First-principles data

Within finite-field PBEsol, those unreacted O-H bonds that were held in place (6 per cell) around the step O-MoOCl3* + H2S → O-MoOCl2(SH)* + HCl (earlier: MoOCl4 binds at O-H and loses Cl as HCl) on (101) surface of α-cristobalite SiO$_2$ with 4.9 Q³ silanols/nm² (1.6 nm² cell) (remark: not checked against measurements; each bond is taken as a local mode) is found to have a total IR intensity of their stretching modes before the reaction step (electric field normal to the surface) of 280 km/mol.